{"formula": "TiAgIn", "sg": "#63", "xc": "DFT (r2SCAN)", "resistivity × MFP, worst axis [×10⁻¹⁶ Ω m²]": 42.2}